Sr2BiTaO6 (space group R-3); GGA-PBEsol (remark: doubtful); average electron effective mass: 0.80 m0